Computed values

## YF3(010) with a single YF3 unit added, added Y atom (originally bonded to 6 F) carrying 2 Cl (the surface has 2 F fewer), 1.66 nm² cell
r2SCAN+rVV10 results
Bader charge of the Y atom: 2.29 e
total Bader charge of the ligands: -1.47 e
outward displacement of the Y atom: 0.08 Å
length of the Y atom's shortest bond to the surface: 2.10 Å
number of the Y atom's remaining bonds to the surface: 4